Calculations on a neutral vacancy on the N sublattice (next to 6 W) in Mo₂W₂TaN₅ (space group P6̄m2) (40-atom supercell, referenced to the pure elements) with r²SCAN yield a formation energy of -0.09 eV.